Calculated properties

With r2SCAN, we obtain for ZrO₂ (Pca2₁) doped with Ti at 12.5% of the cation sublattice (film orientation (111), biaxial strain -2%, alloy model: one Zr₂₈Ti₄O₆₄ SQS, domain state: single, tensor axes: 1 = long axis, 3 = P direction from the fluorite reference) (remark: not checked against measurements) an elastic stiffness coefficient c44 (Voigt notation) of 82 GPa, an elastic stiffness coefficient c55 (Voigt notation) of 81 GPa and an elastic stiffness coefficient c66 (Voigt notation) of 122 GPa.
With PBEsol on HSE06 geometries, we obtain for F on O's site next to a vacancy of O in monoclinic ZrO2 (P21/c) (charge 0, spin 1/2, on the O site with 4 Zr at a mean 2.21 Å and the O site with 3 Zr at a mean 2.09 Å, about C1 symmetry, nucleus: Zr with 6 O at 2.09 to 2.26 Å, 3.34 Å from the atom with the most spin) (remark: hardly checked against measurements for such a metal; the orbital term is left out, and may be large; the isotropic part lacks core polarization) a b(⁹¹Zr) (axial hf coupling, A∥ = a + 2b) of -6.56 MHz.
With PBEsol on r²SCAN geometries, we obtain for Cu on C's site in Ti2AlC (P63/mmc) (remark: not checked against measurements) a dissolution energy of Cu with bulk Cu and diamond as reference states of 5.68 eV.
Calculations on gaseous Zn(SiMe3) (name: (trimethylsilyl)zinc) with ωB97X-D3(BJ) yield a Hirshfeld charge q(Zn) of 0.06 e, a Hirshfeld charge on the trimethylsilyl ligand of -0.06 e, an unpaired spin population on zinc from Hirshfeld analysis of 0.67 and a Hirshfeld spin population on the trimethylsilyl ligand of 0.33.
Calculations on the reaction Ru(Cp)* → Ru(cyclo[CCHCHCHCH])* + H* on Ru(10-15) with optB88-vdW//rev-vdW-DF2 (remark: the same calculation in rev-vdW-DF2 missed its lab check; the barrier may be far too high, as the path may not begin at the reactant's lowest pose) yield a forward activation barrier from the adsorbed reactant of 1.06 eV.
With RPBE//r²SCAN+rVV10, we obtain for the etch step (*Si)2(*SiBr)SiBr → (*Si)2SiBr2 + *Si (Br moving from its neighbour; once the site has reacted with 1 Br2) on clean Si(100)-p(2×2) with buckled dimers (1.18 nm² surface cell) (remark: not checked against measurements; other bonds change too; the product isn't quite the equation's) a reaction energy of 0.37 eV.
With r²SCAN-D4//PBE0-D3(BJ), we obtain for the gas-phase reaction Hf(NEt2)4 → Hf(NHEt)(NEt2)3 + C2H4 (remark: not checked against measurements) a ΔH_rxn at 298 K of 74.7 kJ/mol.
With ωB97M-V//PBE0-D3(BJ), we obtain for the gas-phase reaction Ru(thd)2(CO)2 → Ru(thd)(CO)2 + thd (thd: 2,2,6,6-tetramethyl-3,5-heptanedionato) (remark: not checked against measurements) a BDE at 298 K of 332.5 kJ/mol, a reaction Gibbs free energy at 298 K and 1 bar of 258 kJ/mol, a reaction Gibbs free energy at 500 K and 1 bar of 206 kJ/mol and a reaction Gibbs free energy at 700 K and 1 bar of 154 kJ/mol.
Calculations on CsCl-type NiAl(110) with an ordered adlayer of one O atom per primitive surface cell ((1×1) slab) with r²SCAN + Boltzmann transport (remark: this method missed its lab check on pure metals; the layer's order was imposed; the layer has no moiré or disorder to scatter from) yield a non-specularity 1 − p of electron scattering (0 if specular) of 0.820, a resistivity size-effect coefficient per surface, Δρ × t, thick-film limit, average over current directions of 11.36 μΩ cm nm, an excess resistivity × film thickness per surface, thick-film limit, for current flow along [001] of 6.06 μΩ cm nm and an excess resistivity × film thickness per surface, thick-film limit, for current flow along [11̄0] of 16.68 μΩ cm nm.
Calculations on AlN in the flat-layer P6_3/mmc-type hexagonal structure (planarity imposed), 16.7% of cation sites occupied by Cr (zero pressure, one Al₄₀Cr₈N₄₈ SQS) with LDA (remark: not checked against measurements; an electronic state is unsure) yield an energy relative to the wurtzite phase of 55.8 meV per formula unit.
Calculations on the antiphase domain boundary on (110) in cubic FeAl (iron monoaluminide) (Pm3̄m, no. 221) (R = 1/2[11̄1]) with LDA on r²SCAN geometries (remark: the same calculation in r2SCAN missed its lab check) yield a fault energy per unit area of 293 mJ/m².
Calculations on zinc blende Al₀.₆₇Sc₀.₃₃N doped with 12.5% Gd on the cation sites (zero pressure, one Al₂₆Sc₁₆Gd₆N₄₈ SQS) with LDA (remark: not checked against measurements) yield an a-axis length of 4.603 Å.